formula	symmetry	system	theory	remark	result
CoNi7	P-6m2	neutral B interstitial, 24-atom cell	HSE	doubtful: the run may have ended in a false, metastable or unconverged electronic or spin state	electronic DOS in a window of about ±0.4 eV centered on the Fermi energy 0.257 states/eV per atom; spin polarization near the Fermi level -10.20 %; total magnetic moment per cell 21.78 μ_B; largest local magnetic moment (spin contribution) 2.240 μ_B
CaMgSb	I4/mmm	-	LDA	-	electronic DOS in a window of about ±0.4 eV centered on the Fermi energy 0.232 states/eV per atom
9R-barium ruthenate	-	substitutional strontium on the barium site (site 2 of 2), 1 of 6 replaced	GGA-PBEsol	-	electronic DOS in a window of about ±0.4 eV centered on the Fermi energy 0.586 states/eV per atom
YPd5Si	P4/mmm	Au substituting for Pd (12-fold site), 1 in 20	HISS	-	electronic DOS in a window of about ±0.4 eV centered on the Fermi energy 0.147 states/eV per atom
Sr2Pt3PdAl4	P-4m2	neutral vacancy on the strontium sublattice, periodic cell with 30 atoms	rMGGAC	-	electronic DOS in a window of about ±0.4 eV centered on the Fermi energy 0.440 states/eV per atom
Yb5Cu2Cd	Fmmm	Hf substituting for Yb (3-fold site), 1 in 20	AM05	-	electronic DOS in a window of about ±0.4 eV centered on the Fermi energy 0.666 states/eV per atom
Ge3Si4C3	Cm	neutral vacancy on the silicon sublattice (next to 3 Ge and 1 Si), periodic cell with 30 atoms	r²SCAN	-	electronic DOS in a window of about ±0.4 eV centered on the Fermi energy 0.151 states/eV per atom
Sc2AgAl2	P4/mbm	-	HSEsol	-	electronic DOS in a window of about ±0.4 eV centered on the Fermi energy 0.530 states/eV per atom
Al2BNAs2	Cm	-	LDA	-	electronic DOS in a window of about ±0.4 eV centered on the Fermi energy 0.067 states/eV per atom
CaAu6Ge2	P4/mmm	-	HSE	-	electronic DOS in a window of about ±0.4 eV centered on the Fermi energy 0.261 states/eV per atom
bcc tungsten	-	substitutional lithium, 1 of 32 replaced	HISS	-	electronic DOS in a window of about ±0.4 eV centered on the Fermi energy 0.277 states/eV per atom
Pd4Ag3Cu	C2/m	-	r²SCAN	-	electronic DOS in a window of about ±0.4 eV centered on the Fermi energy 0.502 states/eV per atom
ScIr2Ga4	R-3m	neutral vacancy on the gallium sublattice (11-fold site), periodic cell with 49 atoms	HSE12s	-	electronic DOS in a window of about ±0.4 eV centered on the Fermi energy 0.356 states/eV per atom
RuCo5Cu2	P-6m2	substitutional nickel on the copper site, Ni doping level: 12.5%	GGA-PBEsol	-	electronic DOS in a window of about ±0.4 eV centered on the Fermi energy 1.027 states/eV per atom; spin polarization near the Fermi level -33.57 %; total magnetic moment per cell 31.78 μ_B; largest local magnetic moment (spin contribution) 1.631 μ_B
A15 Ti3Au	-	substitutional molybdenum on the titanium site, 1 of 24 replaced	r2SCAN+SOC	-	electronic DOS in a window of about ±0.4 eV centered on the Fermi energy 0.934 states/eV per atom
Co2HfSi2	I4/mmm	substitutional antimony on the silicon site, 1 of 10 replaced	r²SCAN	-	electronic DOS in a window of about ±0.4 eV centered on the Fermi energy 0.523 states/eV per atom
Ag2V3S6Te	P-62m	-	LDA	-	electronic DOS in a window of about ±0.4 eV centered on the Fermi energy 0.454 states/eV per atom
Y2Pd3AgAl4	C222	-	r2SCAN+SOC	-	electronic DOS in a window of about ±0.4 eV centered on the Fermi energy 0.562 states/eV per atom
TiIr5	Cmmm	-	r2SCAN+D3(BJ)-ATM	-	electronic DOS in a window of about ±0.4 eV centered on the Fermi energy 0.766 states/eV per atom
famatinite Cu3SbS4	-	substitutional indium on the antimony site, 1 of 4 replaced	BEEF-vdW	-	electronic DOS in a window of about ±0.4 eV centered on the Fermi energy 0.486 states/eV per atom
Zr4CuP	P4/mcc	neutral phosphorus antisite on the copper site, periodic cell with 24 atoms	GGA-PBEsol	-	electronic DOS in a window of about ±0.4 eV centered on the Fermi energy 0.835 states/eV per atom
La2PtPdP2	Amm2	-	GGA-PBEsol	-	electronic DOS in a window of about ±0.4 eV centered on the Fermi energy 0.416 states/eV per atom
skutterudite ThPt4Ge12	-	neutral vacancy on the germanium sublattice, periodic cell with 34 atoms	r²SCAN	-	electronic DOS in a window of about ±0.4 eV centered on the Fermi energy 0.377 states/eV per atom
Ca3Cu	P4/mmm	-	GGA-PBEsol	-	electronic DOS in a window of about ±0.4 eV centered on the Fermi energy 0.927 states/eV per atom
Sr2Ir3CuGa4	P-4m2	neutral hydrogen at an interstitial site, periodic cell with 30 atoms	BEEF-vdW	-	electronic DOS in a window of about ±0.4 eV centered on the Fermi energy 0.458 states/eV per atom
delta-Pd2Al3	P-3m1	substitutional germanium on the palladium site, Ge doping level: 3.57%	LDA	-	electronic DOS in a window of about ±0.4 eV centered on the Fermi energy 0.224 states/eV per atom
Nb5In	P4/mmm	neutral In vacancy, 24-atom cell	GGA-PBEsol	-	electronic DOS in a window of about ±0.4 eV centered on the Fermi energy 0.923 states/eV per atom
Nb2NiPtSi4	P-4m2	-	GGA-PBEsol	-	electronic DOS in a window of about ±0.4 eV centered on the Fermi energy 0.528 states/eV per atom; energy of mixing ΔE_mix (reference states: NbNiSi2 and NbPtSi2, both in space group P4/nmm) -20.32 meV/atom
Zr3Pt5	P4/mmm	-	HISS	-	electronic DOS in a window of about ±0.4 eV centered on the Fermi energy 0.317 states/eV per atom
Sc2Cu10Ga13Si	Cm	-	HSEsol	-	electronic DOS in a window of about ±0.4 eV centered on the Fermi energy 0.210 states/eV per atom
Hf2IrAl8	P4/mmm	-	HSE	-	electronic DOS in a window of about ±0.4 eV centered on the Fermi energy 0.302 states/eV per atom
Ag2HgGeS2Te2	Fmm2	substitutional bromine on the tellurium site, 1 of 8 replaced	GGA-PBEsol	-	electronic DOS in a window of about ±0.4 eV centered on the Fermi energy 0.172 states/eV per atom